Q: What does r²SCAN+rVV10 with HSE06 band edges give for P21/c HfO2(11-1) on P4/ncc Sr3SiO5(101)?
A: The valence band discontinuity ΔEv (positive if higher in HfO2) is -0.231 eV and the conduction band discontinuity ΔEc (positive if higher in HfO2) is -0.177 eV.

Q: What does r²SCAN+rVV10 with HSE06 band edges give for the silver bromide (100) (Fm-3m)/lanthanum oxybromide (001) (P4/nmm) heterojunction?
A: The valence band discontinuity ΔEv (positive if higher in AgBr) is 2.03 eV and the conduction band discontinuity ΔEc (positive if higher in AgBr) is -1.05 eV.